DFT results

formula, space group, system, theory, remark, result
Mo3NbTi4C4, "R3m, #160", "neutral niobium-on-molybdenum antisite defect, 24-atom simulation cell", HSE06 hybrid DFT, -, N(E) within ~0.4 eV of EF 0.573 states/eV per atom
Hf2S, "P63/mmc, #194", "cadmium on the hafnium site, site fraction 1/16", SG4, -, N(E) within ~0.4 eV of EF 0.409 states/eV per atom
Cu2Ca2PAs(11-20) slab, "P-6m2, #187", 6.1 Å thick, r2SCAN meta-GGA, -, E_vac − E_CBM 3.55 eV
LaYAl2, Fm-3m, "Zn substituting for Al, 1 in 16", r²SCAN+rVV10, -, N(E) within ~0.4 eV of EF 0.415 states/eV per atom
Al2Au3(100) slab, "Pnma, #62", 11.9 Å thick, HSE06 hybrid DFT, doubtful: it includes the strain energy of another functional's geometry, surface energy 1.30 J m-2
MoCoGe, Pnma, -, DFT (PBEsol), -, cell volume per atom 13.0 A^3/atom
Pd2PtFe3, "Pmmm, #47", -, EAM (force field), -, bulk modulus B 182 GPa
CoCu3Al4, P4/mmm, "(110) surface, 10.3 Å film", DFT (PBEsol), -, workfunction 4.68 eV
cubic Laves phase Rh2Ca, -, -, r2SCAN meta-GGA, -, N(E) within ~0.4 eV of EF 0.985 states/eV per atom
GaCo2Y2, "Cmmm, #65", -, MACE-MPA-0 (machine-learned potential), -, Hill shear modulus 39.69 GPa; E_VRH 102.7 GPa; VRH Poisson's ratio 0.294; aggregate compressional wave velocity VP 4.662 km s⁻¹; vt (polycrystal) 2.518 km s⁻¹; θD from the mean sound velocity 311.4 K
GaRb4I5, "I4, #79", -, HSE06 hybrid DFT, doubtful: it includes the strain energy of another functional's geometry, formation energy per atom -1.44 eV atom⁻¹
NiGe, "P4/nmm, #129", "platinum on the nickel site, site fraction 1/16", rVV10, doubtful: it includes the strain energy of another functional's geometry, ΔE_sub -0.18 eV